According to r2SCAN+rVV10 shifted to the HSE06 gap, UO2Br (Cmcm) has a static refractive index n(0) of 2.10, an optical dielectric constant of 4.42, a refractive index n (λ = 589 nm) of 2.18, a birefringence Δn at long wavelengths of 0.143, a Δn at 589 nm of 0.195 and an Abbe's number of 17. At the r2SCAN shifted to the HSE06 gap level, SiP2O7 (P-1) shows a static refractive index n(0) of 1.60, an optical dielectric constant of 2.56, a refractive index n (λ = 589 nm) of 1.61, a birefringence Δn at long wavelengths of 0.014, a Δn at 589 nm of 0.015 and an Abbe's number of 96. According to r2SCAN shifted to the HSE06 gap+SOC, Bi7O5F11 (C2) has a static refractive index n(0) of 2.03, an optical dielectric constant of 4.11, a refractive index n (λ = 589 nm) of 2.08, a birefringence Δn at long wavelengths of 0.106, a Δn at 589 nm of 0.125 and an Abbe's number of 26. According to r2SCAN+U shifted to the HSE06 gap, ZnFe(O2)F5 (Imma) has a static refractive index n(0) of 1.50, an optical dielectric constant of 2.24, a refractive index n (λ = 589 nm) of 1.51, a birefringence Δn at long wavelengths of 0.044, a Δn at 589 nm of 0.045 and an Abbe's number of 43. At the r2SCAN shifted to the HSE06 gap level, Tl4AcNp3O12 (Im-3m) shows a static refractive index n(0) of 2.22, an optical dielectric constant of 4.93, a refractive index n (λ = 589 nm) of 2.30, an Abbe's number of 17, a threshold energy for direct absorption of 1 per micrometer of 2.87 eV and a computed onset–gap separation (E_onset − E_gap) of 0.10 eV. At the r2SCAN shifted to the HSE06 gap level, TlFeS2 (C2/m) shows a static refractive index n(0) of 2.67, an optical dielectric constant of 7.10, a refractive index n (λ = 589 nm) of 3.02, a birefringence Δn at long wavelengths of 0.235, a Δn at 589 nm of 0.337 and a threshold energy for direct absorption of 1 per micrometer of 2.48 eV. As measured, Ca[B(OH)4]2·2H2O (P2/c) has a refractive index of 1.51 (hexahydroborite, at 589 nm, greatest principal value). According to r2SCAN+rVV10 shifted to the HSE06 gap, Ca[B(OH)4]2·2H2O (P2/c) has a static refractive index n(0) of 1.52, an optical dielectric constant of 2.31, a refractive index n (λ = 589 nm) of 1.53, a birefringence Δn at long wavelengths of 0.005, a Δn at 589 nm of 0.005 and an Abbe's number of 90. According to r2SCAN+rVV10 shifted to the HSE06 gap, CuInGa4Te8 (P-42m) has a static refractive index n(0) of 3.17, an optical dielectric constant of 10.0, a refractive index n (λ = 589 nm) of 3.65, a birefringence Δn at long wavelengths of 0.056, a Δn at 589 nm of 0.505 and a threshold energy for direct absorption of 1 per micrometer of 1.22 eV. At the r2SCAN+U shifted to the HSE06 gap level, EuFeTeO6 (P-31c) shows a static refractive index n(0) of 2.09, an optical dielectric constant of 4.38, a refractive index n (λ = 589 nm) of 2.36, a birefringence Δn at long wavelengths of 0.163, a Δn at 589 nm of 0.337 and a threshold energy for direct absorption of 1 per micrometer of 2.50 eV. At the r2SCAN+rVV10 shifted to the HSE06 gap level, KAgTeCl6 (P312) shows a static refractive index n(0) of 1.95, an optical dielectric constant of 3.81, a refractive index n (λ = 589 nm) of 2.04, a birefringence Δn at long wavelengths of 0.052, a Δn at 589 nm of 0.070 and an Abbe's number of 14. At the r2SCAN+rVV10 shifted to the HSE06 gap level, Pb2(HF2)F3 (Cmcm) shows a static refractive index n(0) of 1.55, an optical dielectric constant of 2.41, a refractive index n (λ = 589 nm) of 1.58, a birefringence Δn at long wavelengths of 0.023, a Δn at 589 nm of 0.027 and an Abbe's number of 34. At the r2SCAN+rVV10 shifted to the HSE06 gap level, C12H9NO4S2 (P-1) shows a static refractive index n(0) of 1.81, an optical dielectric constant of 3.26, a refractive index n (λ = 589 nm) of 1.85, a birefringence Δn at long wavelengths of 0.202, a Δn at 589 nm of 0.229 and an Abbe's number of 23. According to r2SCAN+U+rVV10 shifted to the HSE06 gap, MnPtI6 (P-31m) has a static refractive index n(0) of 2.60, an optical dielectric constant of 6.76, a refractive index n (λ = 589 nm) of 3.10, a birefringence Δn at long wavelengths of 0.010, a Δn at 589 nm of 0.210 and a threshold energy for direct absorption of 1 per micrometer of 1.77 eV. At the r2SCAN shifted to the HSE06 gap+SOC level, NaBiTeS (R3m) shows a static refractive index n(0) of 3.54, an optical dielectric constant of 12.5, a refractive index n (λ = 589 nm) of 3.96, a birefringence Δn at long wavelengths of 0.522, a Δn at 589 nm of 0.111 and a threshold energy for direct absorption of 1 per micrometer of 1.16 eV. According to r2SCAN+U shifted to the HSE06 gap, Sr3CaMnO6 (R-3c) has a static refractive index n(0) of 2.01, an optical dielectric constant of 4.05, a refractive index n (λ = 589 nm) of 2.08, a birefringence Δn at long wavelengths of 0.043, a Δn at 589 nm of 0.050 and an Abbe's number of 21. At the r2SCAN+rVV10 shifted to the HSE06 gap level, Gd2GeBr2 (P-3m1) shows a static refractive index n(0) of 3.44, an optical dielectric constant of 11.8, a refractive index n (λ = 589 nm) of 2.49, a birefringence Δn at long wavelengths of 1.026, a Δn at 589 nm of 1.340 and a threshold energy for direct absorption of 1 per micrometer of 0.79 eV.